DFT results

Compound; Space group; Case; Functional; Result
MoCo2; Immm; +3% (001) biaxial strain; DFT-r2SCAN; wavenumber of the lowest-lying optical phonon at the Brillouin zone centre (negative if imaginary) 138.9 cm-1
ordered AlP0.4As0.4Sb0.2; R3m; at 1.5 GPa; DFT-PBEsol; wavenumber of the lowest-lying optical phonon at the Brillouin zone centre (negative if imaginary) 42.40 cm-1
Mg3MoP4; Pmn2_1; uniaxially strained by +1% along [100], zero transverse strain; DFT-HSE06; wavenumber of the lowest-lying optical phonon at the Brillouin zone centre (negative if imaginary) 61.89 cm-1
BeZnTe2; I-42d; -; DFT-PBEsol; "wavenumber of the lowest-lying optical phonon at the Brillouin zone centre (negative if imaginary) 66.05 cm-1; one-third of the trace of the high-frequency dielectric tensor 8.272; average lattice thermal conductivity at 300 K 16.78 W/(m·K); basal-plane (⊥ c) lattice thermal conductivity at T = 300 K 16.95 W/(m·K); lattice thermal conductivity in the c direction at 300 K 16.45 W/(m·K); average κL at 300 K (isotopically pure) 17.70 W/(m·K)"
MgBi2S6; C2/m; -; DFT-PBEsol; wavenumber of the lowest-lying optical phonon at the Brillouin zone centre (negative if imaginary) -33.11 cm-1
FeAuF6; R-3; -1.6% biaxial strain in the (10-10) plane; DFT-HSE06; wavenumber of the lowest-lying optical phonon at the Brillouin zone centre (negative if imaginary) 93.75 cm-1
Mg3Pb4S7; R-3m; -; PET-MAD-S 1.6 (machine-learned potential); wavenumber of the lowest-lying optical phonon at the Brillouin zone centre (negative if imaginary) 30.68 cm-1
TiSnTe4; P3m1; -; r2SCAN+D3(BJ); wavenumber of the lowest-lying optical phonon at the Brillouin zone centre (negative if imaginary) 17.15 cm-1
HfRuIrAl; F-43m; uniaxial strain ∥ [111]: +1%; MACE-MPA-0 (machine-learned potential); wavenumber of the lowest-lying optical phonon at the Brillouin zone centre (negative if imaginary) 153.9 cm-1
Zn3V2O8; P-1; -; CHGNet 0.3.0 (machine-learned potential); wavenumber of the lowest-lying optical phonon at the Brillouin zone centre (negative if imaginary) 37.63 cm-1
In2Ga5N4As3; Cm; -; DFT-r2SCAN; wavenumber of the lowest-lying optical phonon at the Brillouin zone centre (negative if imaginary) 56.97 cm-1
ordered HfS1.5Se0.5; Pm; (100)-plane biaxial strain: -2.25%, cell clamped out of plane; r2SCAN+D3(BJ); wavenumber of the lowest-lying optical phonon at the Brillouin zone centre (negative if imaginary) 62.49 cm-1
Ga4AlN4As; I-4m2; at 10 GPa; DFT-r2SCAN; wavenumber of the lowest-lying optical phonon at the Brillouin zone centre (negative if imaginary) 73.21 cm-1
ordered Ba0.5Ca0.5NiRuGe2; C222; -; MACE-MPA-0 (machine-learned potential); wavenumber of the lowest-lying optical phonon at the Brillouin zone centre (negative if imaginary) 72.60 cm-1
Ti3C2P; P6_3/mmc; -; DFT-PBEsol; "wavenumber of the lowest-lying optical phonon at the Brillouin zone centre (negative if imaginary) 118.2 cm-1; phonon contribution to the basal-plane electrical resistivity at 300 K 30.27 μΩ-cm; phonon contribution to the c-axis resistivity at 300 K 31.12 μΩ-cm; electron-phonon coupling constant λ 0.571; electronic mean free path at T = 300 K 4.667 nm"
Sc2Se2Te; Immm; -; DFT-PBEsol; wavenumber of the lowest-lying optical phonon at the Brillouin zone centre (negative if imaginary) 48.09 cm-1
AgAuBr2Cl2; P-1; (001)-plane biaxial strain: -4.5%, cell clamped out of plane; rVV10; wavenumber of the lowest-lying optical phonon at the Brillouin zone centre (negative if imaginary) 30.13 cm-1
IrPt4; I4/m; uniaxial strain ∥ [110]: +2%; DFT-PBEsol; wavenumber of the lowest-lying optical phonon at the Brillouin zone centre (negative if imaginary) 96.05 cm-1
CaZnO2; P3_121; -; HISS; wavenumber of the lowest-lying optical phonon at the Brillouin zone centre (negative if imaginary) 34.75 cm-1
Ba2AlTaO6; Fm-3m; -; DFT-PBEsol; "wavenumber of the lowest-lying optical phonon at the Brillouin zone centre (negative if imaginary) 135.1 cm-1; one-third of the trace of the high-frequency dielectric tensor 4.704; static refractive index n(0) averaged over directions 2.169; birefringence (ne − no) 0.000"
CdAl2Te4; P-42m; -; PET-MAD-S 1.6 (machine-learned potential); "wavenumber of the lowest-lying optical phonon at the Brillouin zone centre (negative if imaginary) 51.79 cm-1; average lattice thermal conductivity at 300 K 5.367 W/(m·K); basal-plane (⊥ c) lattice thermal conductivity at T = 300 K 6.388 W/(m·K); lattice thermal conductivity in the c direction at 300 K 3.326 W/(m·K); average κL at 300 K (isotopically pure) 5.508 W/(m·K)"
VNi5; P-62m; -; DFT-r2SCAN; wavenumber of the lowest-lying optical phonon at the Brillouin zone centre (negative if imaginary) 155.8 cm-1
YCu; P6_3/mmc; -; DFT-PBEsol; wavenumber of the lowest-lying optical phonon at the Brillouin zone centre (negative if imaginary) 33.06 cm-1
Zr2Te3SeCl4; Cm; +1.5% [100]/[010] shear strain; DFT-HSE06; wavenumber of the lowest-lying optical phonon at the Brillouin zone centre (negative if imaginary) 53.60 cm-1
ordered Mg0.5Cd0.5HOCl; P3m1; -; WC; wavenumber of the lowest-lying optical phonon at the Brillouin zone centre (negative if imaginary) 40.80 cm-1
TiPt2S2Se4; P3m1; at 2 GPa; r2SCAN+D3(BJ); wavenumber of the lowest-lying optical phonon at the Brillouin zone centre (negative if imaginary) 30.90 cm-1
ordered In0.25Al0.75Sb; P3m1; -; DFT (LDA); wavenumber of the lowest-lying optical phonon at the Brillouin zone centre (negative if imaginary) 33.09 cm-1
ordered AlP0.25As0.25Sb0.5; Pmm2; -; DFT-PBEsol; wavenumber of the lowest-lying optical phonon at the Brillouin zone centre (negative if imaginary) 54.04 cm-1
Pt2Mo-type MoNi2; Immm; -; DFT-HSE06; wavenumber of the lowest-lying optical phonon at the Brillouin zone centre (negative if imaginary) 156.7 cm-1
antiperovskite Sc3InN; Pm-3m; uniaxial strain ∥ [110]: -2.4%; DFT-r2SCAN; wavenumber of the lowest-lying optical phonon at the Brillouin zone centre (negative if imaginary) 151.6 cm-1
Heusler ScCu2In; Fm-3m; -; HSE12s; wavenumber of the lowest-lying optical phonon at the Brillouin zone centre (negative if imaginary) 120.0 cm-1
ordered ScTe0.5Se0.5; P-6m2; -; PET-OMAD-S (machine-learned potential); wavenumber of the lowest-lying optical phonon at the Brillouin zone centre (negative if imaginary) 130.6 cm-1